Simulation summary

MgZnPb4Sn4Te10 (space group Pm) was studied in PET-OMAD-S (machine-learned potential) (remark: doubtful: the cell and its end members may not have kept one structure), where its energy of mixing from MgPb2Sn2Te5 and ZnPb2Sn2Te5 in the R3m structure equals 12.25 meV/atom.